compound  symmetry  method  calculated band gap [eV]
beryllium mercury sulfide BeHgS₂  R3m  PBE0  2.55